{"compound": "Mg2La3In4", "space_group": "C2/m", "system": "(010) surface, 7.4 Å film", "method": "DFT (r2SCAN)", "mean NN distance [Å]": 3.070, "slab thickness between the outermost nuclei [Å]": 5.389, "shortest interatomic distance d_min [Å]": 2.876}
{"compound": "Sn3Si6C", "space_group": "Imm2, orthorhombic", "system": "(010)-oriented surface, film 3.9 angstroms in thickness", "method": "DFT (r2SCAN)", "mean NN distance [Å]": 2.281, "slab thickness between the outermost nuclei [Å]": 5.460, "shortest interatomic distance d_min [Å]": 2.018}
{"compound": "BaZn", "space_group": "Pm-3m", "system": "(110) surface, 22.6 Å film", "method": "DFT (r2SCAN)", "mean NN distance [Å]": 3.441, "slab thickness between the outermost nuclei [Å]": 20.36, "shortest interatomic distance d_min [Å]": 3.347}
{"compound": "lead sulfide (PbS)", "space_group": "P21/m, monoclinic", "system": "(010)-oriented surface, film 4.0 angstroms in thickness", "method": "DFT-PBEsol", "mean NN distance [Å]": 2.776, "slab thickness between the outermost nuclei [Å]": 1.796, "shortest interatomic distance d_min [Å]": 2.766}
{"compound": "PdAg4Sn", "space_group": "C2/m, monoclinic", "system": "(010)-oriented surface, film 4.3 angstroms in thickness", "method": "DFT (r2SCAN)", "mean NN distance [Å]": 2.788, "slab thickness between the outermost nuclei [Å]": 2.388, "shortest interatomic distance d_min [Å]": 2.783}
{"compound": "CaInO2Cl", "space_group": "C2/m, monoclinic", "system": "(100)-oriented surface, film 16.2 angstroms in thickness", "method": "hybrid DFT (HSE06)", "mean NN distance [Å]": 2.258, "slab thickness between the outermost nuclei [Å]": 14.79, "shortest interatomic distance d_min [Å]": 2.049}
{"compound": "Ir8Cu", "space_group": "I4/mmm", "system": "(100) surface, 8.1 Å film", "method": "DFT (r2SCAN)", "mean NN distance [Å]": 2.588, "slab thickness between the outermost nuclei [Å]": 6.572, "shortest interatomic distance d_min [Å]": 2.568}
{"compound": "Pb4SSeTe2", "space_group": "Cm", "system": "(010) surface, 8.8 Å film", "method": "DFT-PBEsol", "mean NN distance [Å]": 2.861, "slab thickness between the outermost nuclei [Å]": 7.091, "shortest interatomic distance d_min [Å]": 2.734}
{"compound": "Ta4FeRh", "system": "(101) film, about 8 Å thick, with Ru for the outermost Fe", "method": "DFT-PBEsol", "mean NN distance [Å]": 2.512, "thickness t measured between outermost atomic centres [Å]": 6.274, "nearest-neighbor distance between a substituted site and the rest of the film [Å]": 2.464}
{"compound": "Pb4SnS4Te", "space_group": "R3m, rhombohedral", "system": "(11-20)-oriented surface, film 6.3 angstroms in thickness", "method": "DFT (r2SCAN)", "mean NN distance [Å]": 2.672, "slab thickness between the outermost nuclei [Å]": 4.610, "shortest interatomic distance d_min [Å]": 2.409}
{"compound": "RhSbO4", "space_group": "P21/c, monoclinic", "system": "(010)-oriented surface, film 9.2 angstroms in thickness", "method": "hybrid DFT (HSE06)", "mean NN distance [Å]": 1.955, "slab thickness between the outermost nuclei [Å]": 8.855, "shortest interatomic distance d_min [Å]": 1.907}
{"compound": "KHgS", "space_group": "C2/m, monoclinic", "system": "(001)-oriented surface, film 7.1 angstroms in thickness", "method": "DFT (r2SCAN)", "mean NN distance [Å]": 2.834, "slab thickness between the outermost nuclei [Å]": 4.426, "shortest interatomic distance d_min [Å]": 2.676}